Simulation summary

We ran r2SCAN+D3(BJ) on the neutral point defect V_Te (site 2 of 2) in Pt₃SeS₃Te₂ (space group P3m1) (36-atom cell, from the pure elements) and found that its formation energy is 1.74 eV.

We ran N12-SX on the point defect Cl_S (2-fold site) in RbFeS₂ (space group C2/m) (1 in 20) (remark: doubtful) and found that its calculated widest gap near the Fermi level is 1.726 eV and its calculated gap between filled and empty levels is 1.726 eV.

We ran PBEsol on a neutral Ni vacancy (site 1 of 5) in Ni7Sn8 (space group P2/m) (30-atom cell, Ni-rich) and found that its formation energy is 0.44 eV.

When the neutral point defect Cu_Y in Y₃NiCu₂Al₃ (space group P31m) (27-atom cell, from the pure elements) is calculated with HSE06 (remark: doubtful: it includes the strain energy of another functional's geometry), the formation energy is 2.20 eV.

We ran HSE06 on the BaRh₂Sn (101̄0) surface (space group P6₃/mmc) (7.9 Å film) and found that its work function is 3.01 eV.

When Si substituting for As in Ca4AsS2Cl (space group I4/mmm) (1 in 4) is calculated with r2SCAN, the net spin moment of the cell is 1 μB.

We ran HSE03 on the TiTaNbRu₃ (110) surface (space group P4mm) (4.3 Å film) and found that its density of states within about 0.2 eV of the Fermi level is 0.660 states/eV per atom.

We ran r2SCAN+SOC on Sr₈Pd₅Au (space group I4̄) and found that its density of states within about 0.4 eV of the Fermi level is 0.464 states/eV per atom.

We ran HSE12 on the Sr₃Al₂Ge₄ (110) surface (space group C2/m) (7.9 Å film) and found that its ionization energy is 3.09 eV.

We ran LDA on the Mg₅Sb (100) surface (space group Cmmm) (6.6 Å film) (remark: doubtful: it includes the strain energy of another functional's geometry) and found that its surface energy is 0.79 J/m2.

We ran HSE06 on the HfCu₂Si₂ (100) surface (space group I4/mmm) (3.7 Å film) and found that its calculated band gap is 0.00 eV.

We ran DD-RSH-CAM on the point defect Se_Cl in CrFCl₂ (space group Immm) (1 in 16) and found that its calculated widest gap near the Fermi level is 3.453 eV, its calculated gap between filled and empty levels is 3.453 eV, its net spin moment of the cell is 1 μB and its largest spin moment on one atom is 2.692 μB.

We ran HISS on the Mg₅Pt₃ (101) surface (space group I4/mcm) (9.4 Å film) (remark: doubtful: it includes the strain energy of another functional's geometry) and found that its surface energy is 1.08 J/m2.

We ran r2SCAN on La₅Sb₃Br (space group P6₃/mcm) and found that its lattice constant a is 9.680 Å and its lattice constant c is 6.808 Å.

We ran PBEsol on Cd₂Zn₅HgS₂Te₆ (space group Amm2) and found that its formation energy is -0.41 eV/atom.

We ran PET-OMAD-S (machine-learned potential) on the Pd₂AuSi₄ (101̄1) surface (space group R3̄m) (10.0 Å film) and found that its surface energy is 0.98 J/m2.

We ran HISS on the Zr₂Pd₃NiAl₂ (112̄0) surface (space group P3m1) (4.2 Å film) and found that its calculated band gap is 0.00 eV.

When the point defect Zn_Au (site 2 of 3) in La₂Au₄Ga₃Al (space group C222) (1 in 12) is calculated with PET-OMat-S (machine-learned potential), the substitution energy is 0.32 eV.

When a Zn substitutional on B (site 2 of 2) in Al4 As7 B3 (space group Imm2, No. 44) (on 1 of 6 sublattice sites) is calculated with r2SCAN, the lattice constant a is 3.737 Å, the lattice constant b is 26.52 Å, the lattice constant c is 5.450 Å, the mean distance from the doped site to its 4 nearest neighbours is 2.428 Å and the change in volume per atom is 3.266 %.

When HfZrRh₂Cu₂Zn₂ (space group C222) is calculated with SG4, the calculated band gap is 0.00 eV.

We ran PET-OMat-S+D3(BJ) (machine-learned potential) on the neutral point defect V_S (site 1 of 7) in P₂S₇ (space group P1̄) (36-atom cell, P-rich) and found that its formation energy is 1.31 eV.

We ran SevenNet-l3i5 (machine-learned potential) on a neutral Ar interstitial in Hg2Zn2OF6 (space group Fd-3m) (44-atom cell, from the pure elements) and found that its formation energy is 0.99 eV.

When the neutral point defect In_Mg (site 4 of 4) in Sr₂Mg₅In₃ (space group P4̄m2) (30-atom cell, from the pure elements) is calculated with PBEsol, the formation energy is -0.74 eV.

We ran PBEsol on HfNi₂B₂ (space group I4/mmm) (remark: without LO-TO splitting) and found that its highest zone-center phonon frequency is 718 cm-1.